Simulation summary

| Compound | System | Method | Remark | net reaction energy per atom removed [eV] |
|---|---|---|---|---|
| fluorinated m-ZrO2(-111) with 18.0 F/nm² | reaction Zr* + 4 F* + 3 Ga(NMe2)3(g) → Zr vacancy + ZrF(NMe2)3(g) + 3 GaF(NMe2)2(g) at a top Zr atom (originally bonded to 6 F; already out on the surface, 6.4 Å from its lattice site), after surface restructuring, in a cell of 1.33 nm² | RPBE//r2SCAN+rVV10 | r2SCAN+rVV10 missed its lab check on which materials etch; the last uptake includes an O atom's return to its site; the surface has many rebuilt forms, and lower ones may exist; the surface is metastable, as it has a lower form | 2.01 |